Calculated properties

Within GGA-PBEsol, MnTe (manganese telluride) (P63/m) (remark: the magnetic order is undecided) is found to have a net magnetic moment μ of 0.00 μ_B/atom.

Within r²SCAN+U, FeOCl (iron oxychloride) (Imm2) is found to have a net magnetic moment μ of 0.00 μ_B/atom.

Within GGA-PBE, Cu2AlBS4 (I-4) is found to have a net magnetic moment μ of 0.00 μ_B/atom.

Within r²SCAN, LiTiF4 (I41md) is found to have a net magnetic moment μ of 0.00 μ_B/atom.

NiMn2F6 (C2/c) was studied in r²SCAN+U, where its net magnetic moment μ equals 0.00 μ_B/atom.

Within r²SCAN, TiCoGe (Pnma) is found to have a net magnetic moment μ of 0.28 μ_B/atom.

Within r²SCAN, K3PrS3 (R-3c) (remark: 4f moments left out) is found to have a net magnetic moment μ of 0.00 μ_B/atom.

Rb2SbF5 (rubidium pentafluoroantimonate) (Cmcm) was studied in GGA-PBE, where its net magnetic moment μ equals 0.00 μ_B/atom.

RbNaGa2H4 (P21/m) was studied in r²SCAN, where its net magnetic moment μ equals 0.00 μ_B/atom.

RbMgMnSb2 (Cmme) was studied in r²SCAN, where its net magnetic moment μ equals 0.80 μ_B/atom.

Within GGA-PBE, Np2AsTe (R-3m) is found to have a net magnetic moment μ of 0.00 μ_B/atom.

MnScO3 (P21/c) was studied in r²SCAN+U+rVV10, where its net magnetic moment μ equals 0.80 μ_B/atom.